First-principles data

| crystal | space group | theory | remark | maximum magnon frequency ν_max (T = 300 K) [THz] |
|---|---|---|---|---|
| AgFe₂GaTe₄ | I-42m | UppASD on a fit to orders in HSE06 | near the ordering temperature | 8.1 |